{"compound": "non-polar orthorhombic (Pbcn) HfO2 with La on 12.5% of the cation sites and compensating vacancies on 3.12% of the O sites, with the dopants filling adjacent cation planes in turn, normal to the polar phase's c axis", "system": "stress-free, Hf28La4O62 cell", "method": "r2SCAN", "remark": "not checked against measurements; the polar phase is strongly distorted", "relative energy (polar Pca2_1 phase = 0) [meV per formula unit]": 44.2}
{"compound": "tetragonal (P42/nmc) ZrO2 with Tb on 18.8% of the cation sites and compensating vacancies on 4.69% of the O sites", "system": "stress-free, one quasi-random Zr26Tb6O61 cell", "method": "r2SCAN+rVV10", "remark": "this method missed its lab check; the polar phase is strongly distorted; a more distorted form of the stress-free polar phase is lower; nearer to cubic than to tetragonal", "relative energy (polar Pca2_1 phase = 0) [meV per formula unit]": -74.3}